First-principles data

Na on GaSb(110) / r2SCAN with HSE06 band edges (remark: this method failed a lab check: a barrier's change between two contacts on one III–V crystal; this method failed a lab check: a barrier's change between two nitrides or other such compounds on Si or Ge) / electron barrier: 0.17 eV / hole barrier: 0.37 eV
boron sitting on germanium or silicon sites where the SiO$_{2}$ layer meets the underlying Si$_{0.5}$Ge$_{0.5}$(001), 0.81×10¹⁴ atoms/cm² / r²SCAN (remark: an idealized interface; this method failed its lab check) / segregation energy (from the interior of Si0.5Ge0.5): -0.35 eV
GaN(0001) with a SrVO$_{3}$ overlayer / r2SCAN with HSE06 band edges (remark: this method failed its lab check) / electron barrier: 0.29 eV / hole barrier: 2.86 eV
interstitial sodium at an abrupt SiO$_{2}$/Si(001) interface, 1.69×10¹⁴ atoms/cm² / HSE (remark: energies inside the insulator are largely the cost of charging the slab; a lone dopant may differ; an idealized interface; this method failed its lab check) / energy relative to the main interface site (as an interstitial, in the interior of Si): 2.09 eV / energy relative to the main interface site (as an interstitial, in the interface): 0.00 eV